Compound  Symmetry  Case  measured  Method  Remark  Result
tetragonal KTlS$_2$  I4/mcm  -  -  GGA-PBEsol  -  mean high-frequency relative permittivity 6.241; static refractive index n(0) averaged over directions 2.498
BaSr2Zn3O6  C2  -  -  r²SCAN  -  mean high-frequency relative permittivity 3.723; static refractive index n(0) averaged over directions 1.929
trigonal CaBi$_2$O$_6$  P$\bar{3}$1m  -  -  GGA-PBEsol  doubtful  mean high-frequency relative permittivity 4.771; static refractive index n(0) averaged over directions 2.184
rhombohedral KSnBr$_3$  R3c  -  -  r²SCAN  -  mean high-frequency relative permittivity 3.673; static refractive index n(0) averaged over directions 1.916
orthorhombic SrLaAuSTe$_2$  Cmcm  -0.8% biaxial strain parallel to (001)  -  GGA-PBEsol  doubtful  mean high-frequency relative permittivity 10.43; static refractive index n(0) averaged over directions 3.230
Cd1 Mg2 Pb1 S1 Se2 Te1  P1, triclinic  -  -  GGA-PBEsol  -  mean high-frequency relative permittivity 7.152; static refractive index n(0) averaged over directions 2.674
hexagonal LiSrAs  P6$_3$/mmc  -  -  GGA-PBEsol  doubtful  mean high-frequency relative permittivity 9.128; static refractive index n(0) averaged over directions 3.021
monoclinic ordered Al$_{0.5}$Sc$_{0.5}$N  C2/m  -  -  GGA-PBEsol  doubtful  mean high-frequency relative permittivity 8.255; static refractive index n(0) averaged over directions 2.873
orthorhombic KPS$_3$  Immm  -  -  GGA-PBEsol  -  mean high-frequency relative permittivity 4.426; static refractive index n(0) averaged over directions 2.104
hexagonal LaSF  P6$_3$/mmc  -  LaSF (tetragonal, PbFCl type, P4/nmm): refractive index = 2.06 (least principal value, immersion)  r2SCAN+D4  -  mean high-frequency relative permittivity 5.210; static refractive index n(0) averaged over directions 2.283; birefringence n$_∥$ − n$_⊥$ relative to the optic axis 0.050
rhombohedral Na$_2$PbHgCl$_6$  R3  ε = +1.5% along [1$\bar{1}$00], all other strain components zero  -  SOGGA  -  mean high-frequency relative permittivity 3.849; static refractive index n(0) averaged over directions 1.962
tetragonal MgLi$_2$SnS$_4$  I$\bar{4}$2m  -  -  GGA-PBEsol  -  mean high-frequency relative permittivity 4.686; static refractive index n(0) averaged over directions 2.165; birefringence n$_∥$ − n$_⊥$ relative to the optic axis -0.007